Simulation summary

The (3 1 1) facet of L12 TiIr3 (6.9 Å thin film) was studied in DFT-LDA, where its computed band gap equals 0.00 eV.

Within HSE06 hybrid DFT, K2CuO2 [#139] (remark: doubtful: the run may have ended in a false, metastable or unconverged electronic or spin state) is found to have a computed band gap of 0.00 eV.

Within GGA-PBEsol, the (10-11) facet of Ru3Co2Ni2 [#166] (8.9 Å thin film) is found to have a computed band gap of 0.00 eV.

The (11-20) facet of RuIr [#187] (6.8 Å thin film) was studied in r2SCAN+SOC, where its computed band gap equals 0.00 eV.